HfZr2TiSe8 (R3m); PBEsol; density 6.976 g/cm^3; average nearest-neighbor distance 2.633 Å; unit cell dimension a 4.917 Å; c-axis lattice parameter 35.49 Å; mean first-shell distance at the Se site 2.997 Å
strontium disilicide (SrSi2) (R-3m); PBEsol; density 3.275 g/cm^3; average nearest-neighbor distance 2.698 Å; unit cell dimension a 3.893 Å; c-axis lattice parameter 16.67 Å; average distance from the Sr site to its 8 nearest neighbors 3.228 Å; vs measured: SrSi2 (cubic, P4332): density 3.35 g/cm³
NbV4MoC6 (P-6m2); PBEsol; density 6.651 g/cm^3; average nearest-neighbor distance 2.122 Å; unit cell dimension a 2.872 Å; c-axis lattice parameter 16.25 Å; average distance from the V site to its 6 nearest neighbors 2.116 Å
iridium ditelluride (IrTe2) (Pnnm); PBEsol; density 10.38 g/cm^3; average nearest-neighbor distance 2.659 Å; unit cell dimension a 5.457 Å; lattice parameter b 6.403 Å; c-axis lattice parameter 4.095 Å; average distance from the Ir site to its 6 nearest neighbors 2.663 Å; vs measured: IrTe2 (P-3m1): density 10.3 g/cm³ (X-ray density)
Cd4Hg3SeTe6 (R3m); PBE; density 6.294 g/cm^3; average nearest-neighbor distance 2.836 Å; unit cell dimension a 4.662 Å; c-axis lattice parameter 79.72 Å; average distance from the Hg site to its 4 nearest neighbors 2.872 Å
potassium hexachlorostannate (K2SnCl6) (Fm-3m), ε_[110] = +2.4%, uniaxial; LDA; density 3.025 g/cm^3; average nearest-neighbor distance 2.634 Å; minimum first-shell coordination distance d_min of Cl 2.410 Å; longest Cl–X distance (X = first-shell neighbor) 2.420 Å; mean strain normal to the load axis -0.715 %; vs measured: unstrained K2SnCl6 (Fm-3m): density 2.687 g/cm³ (specific gravity)
In2PN (R3m); r²SCAN; density 5.587 g/cm^3; average nearest-neighbor distance 2.275 Å; unit cell dimension a 3.841 Å; c-axis lattice parameter 19.16 Å; average distance from the N site to its 4 nearest neighbors 2.266 Å
PbGeSi2O8 (Pm); PBE; density 6.441 g/cm^3; average nearest-neighbor distance 1.861 Å; unit cell dimension a 4.429 Å; lattice parameter b 2.914 Å; c-axis lattice parameter 9.270 Å; ∠(a, c) of the conventional cell 90.06 degrees
copper (Cu) (Fm-3m); PBEsol; density 9.206 g/cm^3; average nearest-neighbor distance 2.531 Å; unit cell dimension a 3.579 Å; average distance from the Cu site to its 12 nearest neighbors 2.531 Å; vs measured: density 8.93 g/cm³ (fcc), a = 3.61 Å (fcc, 298 K)
In2B2SbP3 (Fmm2); PBEsol; density 5.059 g/cm^3; average nearest-neighbor distance 2.168 Å; unit cell dimension a 6.592 Å; lattice parameter b 7.632 Å; c-axis lattice parameter 12.16 Å; average distance from the In site to its 4 nearest neighbors 2.662 Å
zinc-blende gallium nitride; LDA; density 6.275 g/cm^3; average nearest-neighbor distance 1.931 Å; unit cell dimension a 4.459 Å; shortest interatomic distance involving Ga 1.931 Å; vs measured: density 6.095 g/cm³ (zincblende), a = 4.54 Å (zincblende, transmission electron microscopy)
TlGaSeTe (C2); PBE; density 6.385 g/cm^3; average nearest-neighbor distance 2.737 Å; unit cell dimension a 10.72 Å; lattice parameter b 8.434 Å; c-axis lattice parameter 6.953 Å; ∠(a, c) of the conventional cell 127.3 degrees
CoBrI (R3m); rev-vdW-DF2; density 5.753 g/cm^3; average nearest-neighbor distance 2.616 Å; unit cell dimension a 3.770 Å; c-axis lattice parameter 18.69 Å; average distance from the Co site to its 6 nearest neighbors 2.635 Å
Zr2RuN3 (P-3m1); PBE; density 8.029 g/cm^3; average nearest-neighbor distance 2.220 Å; unit cell dimension a 3.292 Å; c-axis lattice parameter 7.175 Å; average distance from the Ru site to its 6 nearest neighbors 2.154 Å
LiHgB2C2 (P-3m1); PBE; density 6.414 g/cm^3; average nearest-neighbor distance 1.917 Å; unit cell dimension a 2.767 Å; c-axis lattice parameter 9.887 Å; average distance from the Hg site to its 18 nearest neighbors 3.309 Å
Ba2TiMoO6 (Fm-3m); PBEsol; density 6.692 g/cm^3; average nearest-neighbor distance 2.160 Å; unit cell dimension a 7.993 Å; average distance from the Ba site to its 12 nearest neighbors 2.826 Å